PBEsol + transition-state theory with r2SCAN vibrations run on ScSi (Cmcm), 0.2 at.% excess Sc (remark: the same calculation in r2SCAN missed its lab check on diffusion in compounds; a lower path may exist) finished: local Arrhenius slope at 300 °C, as an activation energy, of the net-transport (not tracer) diffusivity of Sc in the a direction = 3.36 eV, base-10 logarithm of the net-transport diffusion coefficient of scandium along [100], as distinct from its tracer value, in cm²/s at 100 °C = -48.1, base-10 logarithm of the net-transport diffusion coefficient of scandium along [100], as distinct from its tracer value, in cm²/s at 300 °C = -32.2, base-10 logarithm of the net-transport diffusion coefficient of scandium along [100], as distinct from its tracer value, in cm²/s at 400 °C = -27.9